rubidium (Im-3m), under biaxial strain of +0.8% in the (001) plane / WC / density of states within about 0.2 eV of the Fermi level: 0.887 states/eV per atom / mean Fermi velocity: 7.324 10⁵ m/s